Simulation summary

## TiAlN2 (I41/amd), interstitial palladium (Pd_i) diffusion, alloy with an ordered atomic arrangement
r2SCAN results
Bader charge of Pd (at the transition state): -0.27 e
magnetic moment of Pd (at the transition state): 0 μB
relaxation volume (at the transition state): 26.9 Å³
shortest Pd-N distance (at the transition state): 1.88 Å
shortest Pd-Al distance (at the transition state): 2.07 Å
shortest Pd-Ti distance (at the transition state): 2.17 Å

## reaction CH3C(O)CHC(CH2)O* → CH3C(O)CHCCH2* + O* on Si-terminated IrSi(011) (axes b < a < c) precovered with 2.5 OH per nm², in-plane cell area 1.57 nm²
RPBE//rev-vdW-DF2 results
activation barrier from the adsorbed reactant: 1.06 eV
reverse activation barrier from the separately adsorbed products: 0.23 eV
energy of the transition state less that on the clean surface, both relative to the gas: -0.08 eV

## ethanethiol on the bare InAs(110) surface, molecularly adsorbed at 0.64 per nm²
ωB97M-V//r2SCAN+rVV10 results
remark: the same calculation in r2SCAN+rVV10 missed its lab check
adsorption energy (negative if bound): -0.99 eV

## Si–Si bond oxidation by H2O2 in the presence of HF in water (Si(SiH3)3-SiH3 cluster model of Si), extra explicit H2O: 3, etchant: 1 M and preassociated, oxidation: multistep
ωB97M-V/SMD//B3LYP-D4 results
remark: this method missed its lab check
Gibbs energy of the reactant complex relative to the separated reactants (25 °C): 28.8 kJ/mol
Gibbs energy of the first transition state relative to the separated reactants (Si-F forms and 2 H transfers, 25 °C): 76.3 kJ/mol
Gibbs energy of the first intermediate relative to the separated reactants (with the bond whole, 25 °C): 74.1 kJ/mol
Gibbs energy of the second transition state relative to the separated reactants (Si-Si breaks, 25 °C): 79.0 kJ/mol
Gibbs energy of the second intermediate relative to the separated reactants (with the bond broken and nothing in its place, 25 °C): 72.3 kJ/mol
Gibbs energy of the third transition state relative to the separated reactants (Si-O forms, O-O breaks and H transfer, 25 °C): 117.3 kJ/mol

## clean AlN(10-10), etch step *AlCl2 + Cl2(g) → *AlCl2-Cl + Cl (on 1 Al and 1 N), where Cl is shared with Al (Cl2 splitting its Cl-Cl bond; once the site has reacted with 2 Cl2), surface area of 0.93 nm² per cell
HSE06-D3(BJ)//r2SCAN+rVV10 results
remark: not checked against measurements; a barrierless path may exist; a higher saddle may lie on the way; a lower path may exist; the saddle covers only a later part of the step
activation barrier (from the start of the path): 0.15 eV
transition-state energy (relative to the separated reactants): -3.23 eV

## Al(C2H5)F2 adsorbed on Al-terminated NiAl(100)
r2SCAN+rVV10//rev-vdW-DF2 results
remark: the same calculation in rev-vdW-DF2 missed its lab check
adsorption energy (negative if bound): -2.94 eV
formation energy (against Al(s), CH4(g), HF(g) and H2(g)): -4.06 eV

## bare GaN(10-10), C atom (bonded to 2 F and C, and to N of the surface; one of 2 alike) of intact adsorbed hexafluorobutadiene, coverage 1.01 per nm²
PBEsol ΔSCF on r2SCAN+rVV10 geometries results
remark: not checked against measurements
core-level C 1s binding-energy shift (relative to C bonded to 2 F and C in gaseous C4F6): -1.52 eV

## α-alumina, tantalum interstitial, charge +2, spin 1/2, about Ci symmetry, nucleus: Al with 6 O at 1.77 to 2.22 Å, 2.33 Å from the atom with the most spin, mean of 2 alike
PBEsol on HSE06 geometries results
remark: this charge is never the stable one
quadrupole coupling eQVzz/h of ²⁷Al: -11.4 MHz
net spin on the atom (in its Voronoi cell): 0.009 electrons

## diamond(111) with one H on each top C atom, etch step (*C)3CH + HCl(g) → (*C)3CCl + H2(g) (HCl replacing H), simulation cell of 0.88 nm²
transition-state theory on HSE06-D3(BJ)//r2SCAN+rVV10 with a ωB97M-V cluster correction results
remark: r2SCAN+rVV10 missed its lab check on barriers; the saddle may be that of another motion
log10 of the rate of crossing the barrier in s⁻¹ (from the gas at 1 Torr, per free site, 25 °C): -45.5
log10 of the rate of crossing the barrier in s⁻¹ (from the gas at 1 Torr, per free site, 250 °C): -23.9
log10 of the rate of crossing the barrier in s⁻¹ (from the gas at 1 Torr, per free site, 600 °C): -12.1
log10 of the rate constant of crossing the barrier in s⁻¹ (from the adsorbed state, 25 °C): -39.5

## molecular O2 interstitial defect in amorphous GaZnO (Ga/Zn = 1/5), averaged over sites lining the voids
HSE06 results
remark: a learned potential made the glass; not checked against measurements; it may sooner change its charge at most sites; a lower hop is often missed; one hop doesn't show how mobile it is
lowest single-hop barrier (charge 0, O2 moves to another place): 1.73 eV

## amorphous In-Ga-O with In:Ga = 1:2, Ga atom (bonded to 4 O; 3.87 Å from the defect) at interstitial H (charge -1; as a hydroxyl; nearest metals Ga at 2.3 Å, Ga at 2.4 Å, Ga at 2.6 Å, Ga at 3.0 Å and In at 3.3 Å)
LAK on r2SCAN geometries results
remark: such values missed their lab check; a learned potential made the glass; metals trap two of the electrons, and in HSE06 such forms are almost never as stable as charge +1
quadrupole coupling C_Q of ⁷¹Ga: 9.4 MHz

## the aqueous conversion of [FeCl2(OH)(H2O)2]⁻ (trigonal bipyramidal, quintet) to [FeCl2(OH)(H2O)]⁻ (tetrahedral, quintet), balanced by liquid water
PBE0-D3(BJ)/SMD//B3LYP-D4 with no outer waters results
remark: not checked against measurements
standard Gibbs energy change at 25 °C: -6.1 kJ/mol